DFT results

amorphous In-Ga-Zn oxide (In:Ga:Zn = 1:3:6), O vacancy (charge +1; the missing O was bonded to 2 Ga and 1 Zn; nearest metals Ga at 1.5 Å, Ga at 1.6 Å, Zn at 3.0 Å, Zn at 3.1 Å and Zn at 3.5 Å) by LAK on r2SCAN geometries (remark: not checked against measurements; a learned potential made the glass; this form is never the stable one in HSE06) => second-moment width √M_2 of the full In, Ga and H ESR hyperfine envelope 67.0 mT, second-moment width √M_2 of the full In, Ga and H ESR hyperfine envelope omitting the nucleus with the largest share of M_2 28.4 mT, fractional spin participation ratio in a supercell of approximately 150 atoms 0.056
initially clean α-Al2O3(0001) slab in which 2.9 oxygen atoms per nm² have each been exchanged for 2 Cl, reaction O(surface) + 2 HCl(g) → 2 Cl(surface) + H2O(g), 1.37 nm² cell by RPA@PBEsol//r2SCAN+rVV10 (remark: not checked against measurements) => average reaction energy from zero to this coverage -1.31 eV
the gas-phase dissociation SnCl2(C2H4)⁻ (in loosely held pieces) → SnCl2⁻ + C2H4 by ωB97M-V//ωB97X-D3(BJ) (remark: not checked against measurements) => dissociation energy D_0 0.16 eV
titanium monosilicide (#62), freestanding 1.3-nm-thick (100)-oriented thin film, 16 atomic layers, both faces Ti-terminated and cut 0.86 Å above the next Si layer by PBEsol on rescaled r2SCAN geometries (remark: not checked against measurements) => energy per atom relative to the bulk crystal at 0 K 0.366 eV per atom, effective surface energy γ_eff at 0 K (excess energy per nominal area) 2.61 J m⁻²
In-Ga-O in the amorphous phase (In:Ga at. ratio 3:1), Ga atom (bonded to 5 O; to 4 O without the defect; 3.44 Å from the defect) at an O vacancy (charge +2; the missing O was bonded to 2 In and 2 Ga; nearest metals In at 2.2 Å, Ga at 2.4 Å, In at 2.5 Å, Ga at 2.6 Å and Ga at 3.4 Å) by r2SCAN (remark: not checked against measurements; a learned potential made the glass; includes a lasting rearrangement of the glass; without the cell's charged background, about 0.2 eV higher per unit of positive charge; with the core hole its sign may differ) => initial-state Ga 1s binding energy relative to the average for gallium in the defect-free film -0.10 eV, initial-state Ga 1s core-level binding energy shift relative to the same atom in the defect-free structure -0.10 eV
the (321) twin boundary in β-Sn by r2SCAN (remark: not checked against measurements; r2SCAN puts another bulk phase lower; the work of separation may be too high; the cut leaves faces that lie above the crystal's plain ones; the boundary is a wide layer) => work of separation into two free surfaces 0.86 J m⁻²
gas-phase ion-pair dissociation e⁻ + ReO2F → ReO2⁺ + F⁻ + e⁻ by CCSD(T)//ωB97X-D3(BJ) (remark: not checked against measurements; some of this molecule's thresholds have a large triples correction; a ground state's spin is unsure) => 0 K thermochemical limit for the reaction 11.87 eV
first intermediate in the aqueous cleavage of the Si-O bond of Si(NH2)2(OH)-OSiH3 (a cluster model of silicon oxynitride) by water, 3 further explicit waters, in pure water, associative path; at this point: adduct by ωB97M-V/SMD//B3LYP-D4 => Si–O(leaving group) Wiberg bond index 0.58, partial charge on the central Si from IAO population analysis 1.81 e, intrinsic atomic orbital (IAO) charge of the departing oxygen -1.03 e
amorphous-phase HfF4, reaction Hf* + PMe3(g) → Hf(PMe3)* at a top Hf atom (originally bonded to 6 F), 1.39 nm² cell by RPBE//r2SCAN+rVV10 (remark: not checked against measurements; one site of one small amorphous model) => reaction energy for uptake of the ligand -0.65 eV
gaseous Rh(acac)(CO), name: (acetylacetonato)(carbonyl)rhodium by PBE0-D3(BJ)//ωB97X-D3(BJ) (remark: not checked against measurements) => vertical ionization energy 7.58 eV, first adiabatic ionization energy 7.45 eV, vertical electron affinity EA_v 1.06 eV, adiabatic electron affinity EA_ad 1.50 eV, anion VDE 2.12 eV
gold, vacancy-mediated vanadium diffusion on the gold sublattice, path: the lowest for long-range travel by r2SCAN (remark: a doubtful electronic state) => migration energy 0.91 eV
gaseous Mn(EtCp)2 by PBE0-D3(BJ) (remark: a ground state's spin is unsure) => energy of the sextet relative to the doublet -19.6 kJ/mol